DFT results

HISS predicts that the (100) surface of LaYBi in P4/nmm (11.5 Å film) (remark: doubtful: it includes the strain energy of another functional's geometry) has a surface formation energy of 0.96 J m⁻².

vdW-DF3-opt2 gives the Sc2HfPd3Ge3 (010) surface in Amm2, no. 38 (5.8 Å film) (remark: doubtful: it includes the strain energy of another functional's geometry) a surface formation energy of 1.93 J m⁻².

DFT (PBEsol) gives the BaScSi (100) surface in P4/nmm, no. 129 (9.5 Å film) a surface formation energy of 0.92 J m⁻².

rev-vdW-DF2 predicts that the YNiAl3 (010) surface in Pnma, no. 62 (6.0 Å film) (remark: doubtful: it includes the strain energy of another functional's geometry) has a surface formation energy of 1.66 J m⁻².

DFT (PBEsol) predicts that the La2NTe (001) surface in P4/nmm, no. 129 (9.3 Å film) has a surface formation energy of 0.38 J m⁻².

r2SCAN+SOC gives the SrO (10-11) surface in P63/mmc, no. 194 (14.9 Å film) (remark: doubtful: it includes the strain energy of another functional's geometry) a surface formation energy of 1.06 J m⁻².

EAM (force field) predicts that the (100) surface of TiTaCu in P4/nmm (9.5 Å film) has a surface formation energy of 1.88 J m⁻².

PBEsol+SOC predicts that the (11-20) surface of BaIrNiCu in R3m (4.2 Å film) has a surface formation energy of 1.43 J m⁻².